Computed values

Pmc21 InGaN2(010) [wurtzite (10-10)] on Fm-3m CdO(100) | r²SCAN+rVV10 | interface separation energy 1.46 J/m2 | minimum interfacial distance 2.20 Å | interfacial dipole energy 1.09 eV
amorphous Ho₀.₆Ta₀.₄O₁.₉ in contact with gallium nitride | r²SCAN with hybrid band edges (remark: a learned potential made the glass; this method failed a lab check: barrier for electrons; 4f levels left out) | CBO (Ho₀.₆Ta₀.₄O₁.₉ relative to GaN) 1.592 eV